formula; case; theory; zero-point energy [eV]
gaseous Ni(CO)4⁺; doublet, cation of: tetracarbonylnickel; ωB97X-D3(BJ); 0.818